At the r2SCAN+rVV10 level, a free-standing (100) film of 8 cation layers cut from tetragonal (P42/nmc) Hf0.5Zr0.5O2 (indexed on a 3.6 × 3.6 × 5.2 Å cell, Hf and Zr in alternate planes, with 1 × (3 O replaced by 2 N) on each face per 37 Å² cell) (remark: not checked against measurements; it may have no barrier to the lower form; only metastable) shows an average N–cation bond length for N coordinated by 4 cations in the film interior of 2.16 Å and a Bader charge of interior N coordinated by 4 cations, averaged of -1.70 e.